{"formula": "amorphous Ga-Zn oxide (Ga:Zn = 2:1)", "case": "H atom (of a hydroxyl; nearest O at 1.053 and 1.44 Å; its O has Ga at 1.85 Å (which has 4 O), Ga at 1.87 Å (4 O)) at interstitial H (charge +1; as a hydroxyl; nearest metals Ga at 2.2 Å, Ga at 2.4 Å, Ga at 2.6 Å, Ga at 3.1 Å and Zn at 3.3 Å)", "xc": "r²SCAN", "remark": "such values missed their lab check, which had only other elements; a learned potential made the glass", "quadrupole coupling C_Q of ²H [MHz]": 0.106, "field-gradient asymmetry η": 0.19}